Computed values

| crystal | space group | method | density of states at the Fermi energy including spin-orbit interaction [per eV per atom] |
|---|---|---|---|
| NpCe5N6 | C2/m | DFT-r2SCAN | 0.81 |
| InPtScLi | F-43m | DFT-r2SCAN | 0.64 |
| MgAg2TeSe4 | Imma | DFT-r2SCAN | 0.16 |
| Zn3AuPt2Y3 | P-62m | DFT-r2SCAN | 0.66 |